Computed values

| Formula | System | Functional | Remark | Bulk stress σxx at the same strain (x along the 4.89 Å in-plane cell edge, tension positive) [GPa] | Tension-positive in-plane stress of the strain-matched bulk at right angles to the 4.89 Å cell edge [GPa] | Magnitude of σxy in the identically strained bulk (x along the 4.89 Å cell edge, y in-plane) [GPa] |
|---|---|---|---|---|---|---|
| free-standing (101) slab of polar orthorhombic (Pca21) Hf0.5Zr0.5O2 with 8 cation layers | polar axis c, Hf and Zr in alternate planes, at -3% biaxial strain, bare, faces named by its polarization as cut | r2SCAN+rVV10 | not checked against measurements | -13.33 | -12.98 | 0.07 |